Computed values

Calculations on a gain peak (mostly the O-H stretch of hydrogen-bonded OH bonded to La and Si) in the infrared difference spectrum (after less before, reacting groups only, field normal to the surface, 20 cm-1 line width) of the step La-O-H* + HfCl4 → La-O-HfCl3* + HCl (earlier: LaCp3 binds at O-H and loses Cp as CpH, then H2O replaces the grafted group's Cp with OH, releasing CpH (twice)) on hydroxylated α-cristobalite SiO2(101) (single silanols, 4.9 OH/nm²) (1.6 nm² per periodic cell) with r²SCAN+rVV10 (remark: such values missed their lab check in r2SCAN+rVV10; other bonds also changed, which the equation doesn't show; the product may have lower forms) yield a harmonic wavenumber of 3111 cm-1.